With PBE0-D3(BJ)//ωB97X-D3(BJ), we obtain for the gas-phase ion-pair formation e⁻ + GaCl2(NEt2) → GaCl(NEt2)⁺ + Cl⁻ + e⁻ (remark: not checked against measurements) a thermochemical threshold at 0 K of 7.46 eV.
Calculations on isolated Cu_ad on Ta(110) (biaxial tension, ε = 1.5%) with r²SCAN+rVV10 yield a nearest-neighbour distance to Ta at the preferred adsorption site of 2.56 Å, a perpendicular height over the clean surface's highest atom, in the most favorable site of 1.86 Å, a net Bader charge at the lowest-energy adsorption site of -0.47 e and an unsigned Hirshfeld spin moment of the adatom in its ground-state adsorption site of 0.00 μB.
With r²SCAN+rVV10, we obtain for one W atom on free-standing monolayer h-BN with a single B vacancy, at 4% biaxial tension (at the transition state for passing through) an out-of-plane distance from the centre plane of the sheet of 0.08 Å, a W Bader charge of 1.49 e, a W magnetic moment (Hirshfeld) of 0.67 μB, a total magnetisation of 1 μB, a distance of closest approach between W and N atoms of 1.83 Å and an energy penalty for distorting the sheet of 0.67 eV.
With DFT-r2SCAN, we obtain for an O atom (bonded to 2 In and 2 Zn; 3.98 Å from the defect) at interstitial H (charge -1; as H on metal; nearest metals Zn at 1.7 Å, In at 2.0 Å, Ga at 2.9 Å, Zn at 2.9 Å and Zn at 3.2 Å) in amorphous phase of In-Ga-Zn-O with 3:1:2 cation stoichiometry (remark: not checked against measurements; a learned potential made the glass; usually not the lowest form at this charge; without the cell's charged background, about 0.2 eV higher per unit of positive charge; with the core hole its sign may differ) an O 1s binding energy shift in the initial-state approximation, relative to the O mean in the pristine film of 0.25 eV and an O 1s binding energy shift without final-state effects, relative to the same atom in the absence of the defect of 0.04 eV.
Calculations on gaseous GaH2(OEt) (name: ethoxodihydridogallium) with CCSD(T)//ωB97X-D3(BJ) (remark: not checked against measurements) yield a vertical ionization energy of 10.18 eV, an adiabatic ionisation energy of 9.40 eV, an adiabatic electron affinity (AEA) of 0.25 eV and an anion vertical electron detachment energy (VEDE) of 1.11 eV.
With DFT-r2SCAN, we obtain for an O atom (bonded to 1 In, 1 Ga and 1 Zn; 3.09 Å from the defect) at an O vacancy holding two H (charge +2; as one H on metal and a hydroxyl; the missing O was bonded to 2 In and 1 Zn; nearest metals In at 2.0 Å, In at 2.3 Å, Zn at 2.7 Å, Ga at 3.4 Å and Ga at 3.6 Å) in a-InGaZnO₄ (remark: not checked against measurements; a learned potential made the glass; the structure isn't a minimum in HSE06; without the cell's charged background, about 0.2 eV higher per unit of positive charge; with the core hole its sign may differ) an O 1s binding energy shift in the initial-state approximation, relative to the O mean in the pristine film of -0.15 eV and an O 1s binding energy shift without final-state effects, relative to the same atom in the absence of the defect of 0.35 eV.
Calculations on the reaction Mo(NtBu)2(NMe2)2 → C12H29MoN4* + H* (by C-H scission; Mo(NtBu)2(NMe2)2 = bis(tert-butylimido)bis(dimethylamido)molybdenum) on pristine Cu(111) (slab cell with a surface area of 1.48 nm²) with RPBE//r²SCAN+rVV10 (remark: not checked against measurements) yield a reaction energy from the separated reactants to the adsorbed products, with the surface annealed of 2.45 eV.
With DFT (LDA), we obtain for AlN, layered hexagonal, buckling suppressed by constraint, cation-site dopants Ca (8.33%) and Si (8.33%) (epitaxially strained to the (0001) plane of the wurtzite phase at -1% biaxial strain, single Al₄₀Ca₄Si₄N₄₈ SQS) (remark: not checked against measurements) a relative energy (wurtzite film = 0) of 509.3 meV per formula unit.
With a collision-limit estimate on r²SCAN-D4//PBE0-D3(BJ), we obtain for the gas-phase reaction V(CF3)4 → V(CF3)3 + CF3 (remark: not checked against measurements; the functionals disagree widely; a species has a lower, rearranged form) a log10 of an upper bound on the high-pressure rate constant in s⁻¹ at 200 °C of -4.8, a log10 of an upper bound on the high-pressure rate constant in s⁻¹ at 300 °C of -0.4 and a log10 of an upper bound on the high-pressure rate constant in s⁻¹ at 400 °C of 2.7.
With ωB97M-V//ωB97X-D3(BJ), we obtain for the gas-phase DEA process e⁻ + Ru(OH) → Ru + OH⁻ (remark: not checked against measurements; an atom's spin-orbit lowering may be too small) a thermochemical threshold at 0 K of 1.75 eV.
With r²SCAN ΔSCF on r²SCAN+rVV10 geometries, we obtain for a surface Ga atom (bonded to O and 3 N; 1.8 Å below the surface's top heavy atom; one of 12 alike) of (0001) face of GaN with three quarters of its outermost gallium atoms bound to OH and the remainder to H₂O (remark: its lab check passed, but had no case like this; the slab has an unscreened polarization field; the surface is metastable, as it has a lower form) a final-state relaxation term in BE(Ga 2p3/2) − BE(substrate Ga 2p3/2) of 0.31 eV.
Calculations on Al replacing Si next to C replacing O in quartz (silicon(IV) oxide) in P3₂21 (charge +3, atom: O with 1 C at 1.12 Å, part of the defect) with HSE06 ΔSCF on r²SCAN geometries (remark: such values missed their lab check) yield an EB(O 1s) − EB(O 1s, perfect crystal) of 6.97 eV.
With HSE06-D3(BJ)//r²SCAN+rVV10, we obtain for the reaction PH* → P* + H* (decomposition of an adsorbed fragment; the group's H moves to a surface Ge atom that is bonded to its site) bridging neighbouring atoms of two dimers in one row (Ge and Ge) on Si(001) 2×1 surface with the first layer replaced by Ge, without co-adsorbates (lateral cell area of 2.36 nm²) (remark: not checked against measurements; other bonds change too; the path was followed in a higher electronic state; the surface rearranged as it relaxed) a net energy change on reaction, ΔE of 0.04 eV.
Calculations on the layered hexagonal polymorph of Al₀.₇₅Sc₀.₂₅N (kept unbuckled) containing 8.33% hafnium in its cation sublattice and 8.33% carbon in its anion sublattice (unstressed, disorder represented by a single Al₃₂Sc₁₂Hf₄C₄N₄₄ quasirandom cell) with DFT-PBEsol (remark: not checked against measurements) yield a unit-cell dimension a of 3.442 Å and a unit-cell dimension along the c axis of 4.330 Å.
Calculations on SiCl₂CH₂CHCH₂* dissociation into CH₂CHCH₂* and SiCl₂* on the Co/Si-terminated CoSi(100) surface with r²SCAN+rVV10//rev-vdW-DF2 (remark: the same calculation in rev-vdW-DF2 missed its lab check; the slab's lower magnetic state isn't used) yield an activation barrier relative to the adsorbed reactant of 0.81 eV.
With LAK on r²SCAN geometries, we obtain for an O atom (bonded to 2 In and 1 Ga; 3.69 Å from the defect) at an O vacancy (charge +2; the missing O was bonded to 4 In; nearest metals In at 2.1 Å, In at 2.2 Å, In at 2.6 Å, In at 2.9 Å and In at 3.5 Å) in amorphous In-Ga-Zn oxide (In:Ga:Zn = 2:1:1) (remark: such values missed their lab check; a learned potential made the glass) a ¹⁷O quadrupole coupling C_Q (eQV_zz/h) of 4.53 MHz.
Calculations on In/Cl co-substituted rutile TiO₂ (1 Ti-site In and 1 O-site Cl per 8 f.u.) (lowest-energy configuration found, relaxed to zero stress, space group Cm) with DFT-PBEsol (remark: not checked against measurements) yield a computed E_gap of 2.1 eV.
Calculations on α-PbO2-type TiO2 with 4 Ge for Ti in 8 formula units (one quasi-random cell, stress-free) with DFT (LDA) (remark: the same calculation in r2SCAN+rVV10 missed its lab check; these methods wrongly put other TiO2 phases below rutile; the α-PbO2-type cell's phonons weren't tested) yield an energy difference ΔE relative to the rutile structure of 0.2 meV per formula unit.
With DFT-HSE06, we obtain for Al₀.₇₅Sc₀.₂₅N (wurtzite), Gd content 16.7% of cation sites (unstressed, disorder represented by a single Al₂₈Sc₁₂Gd₈N₄₈ quasirandom cell) (remark: not checked against measurements) a unit-cell dimension a of 3.356 Å and a unit-cell dimension along the c axis of 5.103 Å.
With harmonic transition-state theory on RPBE//rev-vdW-DF2, we obtain for CH₂* + O* → CH* + OH* on Pt(111) a log10 of the forward reaction rate per site in s⁻¹ at unit coverages and 200 °C of -0.4, a log10 of the forward reaction rate per site in s⁻¹ at unit coverages and 300 °C of 2.0, a log10 of the forward reaction rate per site in s⁻¹ at unit coverages and 400 °C of 3.7 and a log10(k_rev/s⁻¹) at 300 °C, per site at unit coverages of -3.6.
Calculations on a single gas-phase pair of neutral Mn and In atoms (lowest electronic state found, head-on collision, vs. center-of-mass energy) with scalar-relativistic PBE0 (remark: not checked against measurements) yield a distance of closest approach at 1000 eV of 0.609 Å and a distance of closest approach at 3000 eV of 0.4317 Å.
Calculations on gaseous ZnCl2(NCMe) (name: (acetonitrile)dichlorozinc) with ωB97M-V//ωB97X-D3(BJ) yield a ΔE for cation relaxation from the neutral equilibrium structure of -0.85 eV.
Calculations on substitutional Ir in germanium (net magnetization 1 μB (q = 0), 0 μB (q = -1)) with HISS (remark: the spin is unsure) yield a configuration-coordinate difference ΔQ between the q = 0 and q = -1 equilibrium geometries of 3.64 amu^½ Å and a max. atomic displacement, 0/-1 of 0.15 Å.
With r²SCAN+rVV10//rev-vdW-DF2, we obtain for HCl* → Cl* + H* on Si-terminated CoSi₂(111) (remark: the same calculation in rev-vdW-DF2 missed its lab check) an activation barrier relative to the adsorbed reactant of 0.22 eV and a saddle-point energy with respect to the gaseous reactant of 0.00 eV.
With LAK on r²SCAN geometries, we obtain for an In atom (neighbours O at 2.10, 2.13, 2.14, 2.15 and 2.18 Å; nearest metal Ga at 2.98 Å; 7.6 Å from the defect) at an O vacancy holding one H (charge 0; as H on metal; the missing O was bonded to 1 In, 1 Ga and 2 Zn; nearest metals Zn at 1.7 Å, Zn at 1.9 Å, Ga at 2.2 Å, In at 2.4 Å and Ga at 3.5 Å) in amorphous phase of In-Ga-Zn-O with 1:4:1 cation stoichiometry (remark: a learned potential made the glass; this form is never the stable one in HSE06) an atomic s spin population ρs in the PAW sphere of 0.002 electrons, a p contribution to the atom's net spin in its projector augmented-wave (PAW) sphere of 0.001 electrons and a spin-up minus spin-down d occupation in the atom's PAW sphere of 0.001 electrons.
With LAK on r²SCAN geometries, we obtain for SnO₂ (tetragonal, P42/mnm) with 3.12% Ta occupancy of the Sn site (8.6×10²⁰ cm⁻³) (without spin-orbit coupling, periodic arrangement of neutral dopant atoms, undoped bulk r2SCAN cell dimensions) (remark: the same calculation in HSE06 missed its lab check) an electron optical mass parallel to c for the rigid-band host at equal carrier concentration of 0.335 mₑ and a basal-plane (⊥ c) electron conductivity mass of the pristine host under equivalent rigid-band n-type doping of 0.409 mₑ.
Calculations on an In atom (neighbours O at 2.08, 2.12, 2.13, 2.16 and 2.28 Å; nearest metal Ga at 3.09 Å; 2.58 Å from the defect) at interstitial H (charge +1; as a hydroxyl; nearest metals Ga at 2.4 Å, Zn at 2.6 Å, In at 2.6 Å, Ga at 2.7 Å and Zn at 2.9 Å) in amorphous phase of In-Ga-Zn-O with 1:3:2 cation stoichiometry with r²SCAN ΔSCF (remark: not checked against measurements; a learned potential made the glass; without the cell's charged background, about 0.2 eV higher per unit of positive charge) yield a core-electron binding energy shift ΔCEBE of In 3d from the In mean in the defect-free film of 0.41 eV.
With rev-vdW-DF2, we obtain for fcc palladium monohydride (remark: has imaginary modes) a shortest H-H interatomic distance of 2.908 Å, a shortest hydrogen-palladium distance of 2.056 Å and a shortest Pd-Pd interatomic distance of 2.908 Å.
With r²SCAN+rVV10//rev-vdW-DF2, we obtain for the dissociation of adsorbed MoI₃ into adsorbed MoI₂ and I on Mo(110) (remark: this method puts whole depositions too far uphill; a bond is so stretched that an adsorbate may be little more than its pieces) a reaction energy for separately adsorbed reactants and products of -0.31 eV.
Calculations on Hf₀.₂₅Zr₀.₇₅O₂, polar orthorhombic phase (Pca21) (unstressed, one Zr₂₄Hf₈O₆₄ SQS, +P to −P along the lowest unconstrained path located, 32 f.u. switched) with HSE06 on r²SCAN+rVV10 geometries yield a computed E_gap (at the transition state) of 5.9 eV.
With DFT-r2SCAN, we obtain for Bi-doped 3C-SiC (F-43m, 7.6×10²⁰ cm⁻³, 1.56% of Si sites substituted) (neutral dopants arranged periodically, cell fixed to the undoped r2SCAN cell) (remark: not checked against measurements) a mean linear strain ε_lin if the fixed-cell constraint were released of 0.307 %, a dopant-induced linear strain normalized to dopant density of 4.07 Å^3 and a computed Eg(strained) − Eg(unstrained) for the dopant-induced lattice strain alone of 0.006 eV.
With a collision-limit estimate on PBE0-D3(BJ), we obtain for the gas-phase reaction SiH2F2 → SiHF2 + H (remark: not checked against measurements) a log10 of an upper bound on the high-pressure rate constant in s⁻¹ at 200 °C of -24.9, a log10 of an upper bound on the high-pressure rate constant in s⁻¹ at 300 °C of -17.5 and a log10 of an upper bound on the high-pressure rate constant in s⁻¹ at 400 °C of -12.4.